| Formula | Space group | Case | Functional | Remark | Result |
|---|---|---|---|---|---|
| W2RuCuAl4 | #25 | V_Cu^{0} defect, 32-atom cell | r2SCAN meta-GGA | - | average nearest-neighbor outward relaxation at the defect site -0.028 Å; largest displacement of a host atom 0.154 Å |
| (001) BeTlBr3 surface | #12 | 16.3 Å film | HISS+SOC | doubtful: it includes the strain energy of another functional's geometry | surface energy per unit area 0.0 J/m^2 |
| V3Co7 | #12 | - | MEAM (force field) | - | average volume per atom 11 Å^3/atom |
| CaZnO2 | #152 | - | GW (G₀W₀@r2SCAN) | - | computed widest band gap in the vicinity of the Fermi level 4.152 eV; computed E_gap (HOMO-LUMO) 4.152 eV |
| (11-20) KScS2 surface | #166 | 3.8 Å film | HISS | - | ionisation energy 6.3 eV |
| Sc2Pd2Pb | #127 | V_Pb^{0} defect, 30-atom cell, from the pure elements | r2SCAN meta-GGA | - | defect formation energy 2.2 eV |
| MnFe4 | #166 | Zn_Mn defect, 1 in 7 | GGA-PBEsol | - | a-axis length 3.938 Å; c 12.08 Å; average distance from the impurity site to the 8 nearest atoms 2.465 Å; atomic volume change ΔΩ/Ω_0 0.510 % |
| AlS | #12 | - | PET-OMAD-S+D3(BJ) (machine-learned potential) | - | E_form -0.9 eV atom⁻¹ |
| WMo2SSe5 | #8 | - | HSE06+D3 | - | computed energy gap 1.5 eV |
| Hf5ZrC4N2 | P3m1 | neutral C vacancy (site 3 of 4), 48-atom cell | r2SCAN meta-GGA | - | average DOS within approximately ±0.4 eV of the Fermi level 0.200 states/eV per atom |
| Ga5Al3N7P | #156 | Fe_Ga defect (site 2 of 5), 6.67% Fe | r2SCAN meta-GGA | doubtful: the moment doesn't fit the electron count, so bands are partly filled on this k-mesh | total spin magnetic moment of the cell 4.434 μB; largest atomic spin magnetic moment 3.641 μB |
| ZrTiF6 | #166 | Nb_Zr defect, 1 in 4 | GGA-PBEsol | - | average DOS within approximately ±0.4 eV of the Fermi level 0.520 states/eV per atom; DOS spin polarization near E_F 8.07 %; total spin magnetic moment of the cell 1.239 μB; largest atomic spin magnetic moment 1.173 μB |
| (11-20) ZrNb2MoN4 surface | #156 | 7.5 Å film | PET-MAD-S 1.6 (machine-learned potential) | - | surface energy per unit area 2.2 J/m^2 |
| Sr3Pd7In2 | #166 | Ba_Sr defect (20-fold site), 1 in 12 | MACE-MPA-0 (machine-learned potential) | - | substitution energy E_sub 0.2 eV |
| Cd3B2O6 | #2 | - | r2SCAN meta-GGA | - | a-axis length 6.132 Å; b-axis length 6.173 Å; c 7.450 Å |
| MgLaNO | #26 | Au_Mg defect, 1 in 8 | HISS | - | computed widest band gap in the vicinity of the Fermi level 1.919 eV; computed E_gap (HOMO-LUMO) 0.000 eV; total spin magnetic moment of the cell 1 μB; largest atomic spin magnetic moment 0.260 μB |
| Ga4AlN2P3 | - | (11-20) film, about 7 Å thick (on the ordered crystal's own axes), with Sb for the outermost P | optB88-vdW | - | computed energy gap 1.1 eV |
| (10-11) Sc4Ir2Pt surface | #166 | 7.7 Å film | r2SCAN-L | - | average DOS within approximately ±0.2 eV of the Fermi level 0.787 states/eV per atom |
| Y2TaPd9 | #123 | Y_Pd^{0} defect (site 4 of 4), 24-atom cell | r2SCAN meta-GGA | - | average DOS within approximately ±0.4 eV of the Fermi level 0.389 states/eV per atom |
| La6PSb5 | #12 | Ca_La defect (site 2 of 2), 1 in 18 | HSE06 hybrid DFT | doubtful | average DOS within approximately ±0.4 eV of the Fermi level 0.201 states/eV per atom |
| TiCu5Ag3 | #44 | - | HSE06 hybrid DFT | - | computed energy gap 0.0 eV |
| La5NS4 | R-3m | - | r2SCAN meta-GGA | - | average DOS within approximately ±0.2 eV of the Fermi level 0.435 states/eV per atom |
| BiSbSTe2 | - | sheet | HSEsol | - | computed energy gap 1.2 eV |
| chalcopyrite ZnSiP2 | - | W_Si defect, 1 in 8 | r2SCAN meta-GGA | - | total spin magnetic moment of the cell 1.996 μB; largest atomic spin magnetic moment 1.249 μB |
| (010) LiTlZnSe2 surface | #12 | 6.2 Å film | HSE12+SOC | doubtful: it includes the strain energy of another functional's geometry | surface energy per unit area 0.3 J/m^2 |
| Pr2O2Te | #139 | - | GGA-PBEsol | - | net spin moment 0.8 Bohr magnetons per atom |
| CsGdTe4 | #125 | V_Gd^{0} defect, 24-atom cell, from the pure elements | SevenNet-0 (machine-learned potential) | - | defect formation energy 4.0 eV |
| Mg2Pt4Pd2B | - | (101) film, about 9 Å thick ({111} on the underlying cubic axes), with Ag for the outermost Mg | r2SCAN meta-GGA | - | workfunction 5.1 eV |
| Mg3ScZr2 | #12 | Ti_Zr defect (next to 3 Mg, 3 Sc and 6 Zr), 1 in 12 | r2SCAN+SOC | - | average DOS within approximately ±0.4 eV of the Fermi level 0.879 states/eV per atom |
| SrLa2AlO | P4/mmm | neutral Sr-on-Al antisite, 30-atom cell | r2SCAN+SOC | - | average DOS within approximately ±0.4 eV of the Fermi level 0.673 states/eV per atom |
| Au3Ag4 | - | (001) film, about 12 Å thick, with Pd for the outermost Ag | r2SCAN meta-GGA | - | average DOS within approximately ±0.2 eV of the Fermi level 0.314 states/eV per atom |
| (001) Al surface | #225 | 6.0 Å film | GGA-PBEsol | - | average DOS within approximately ±0.2 eV of the Fermi level 0.451 states/eV per atom |